Simulation summary

transition-state theory on HSE06-D3(BJ)//r2SCAN+rVV10 gives the reaction O-B(OMe)2* + H2O → O-B(OH)(OMe)* + MeOH (co-reactant's ligand exchange; following O-H* + B(OMe)3 → O-B(OMe)2* + MeOH; the grafted B is bonded to one O of the surface) on (101) face of α-cristobalite (SiO2) bearing 4.9 single silanols (≡Si–OH) per square nanometre (simulation box cross-sectional area: 1.63 nm2) (remark: r2SCAN+rVV10 missed its lab check on barriers; a higher saddle may lie on the way; the products lie above the transition state) a log10 of the rate constant of crossing the barrier in s⁻¹ (from the adsorbed state, 300 °C) of 4.8 and a log10 of the rate constant of crossing the barrier in s⁻¹ (from the adsorbed state, 400 °C) of 5.7.